Simulation summary

SiO2(101) (P41212)/rhombohedral Ga2O3(0001) heterointerface
functional: r²SCAN+rVV10 with HSE06 band edges
Ev(SiO2) - Ev(Ga2O3): 0.35 eV
Ec(SiO2) - Ec(Ga2O3): 3.27 eV
experimental value: the interface of Ga2O3 with SiO2: conduction band offset = 2.9 eV (SiO2's edge is the higher, XPS); the interface of SiO2 with Ga2O3: valence band offset = 1.23 eV (Ga2O3's edge is the higher, ALD-deposited SiO2 film, XPS)

R-3m BaTiF6(11-20) on I4122 CdAs2(100)
functional: r²SCAN+rVV10 with HSE06 band edges
Ev(BaTiF6) - Ev(CdAs2): -5.89 eV
Ec(BaTiF6) - Ec(CdAs2): -0.16 eV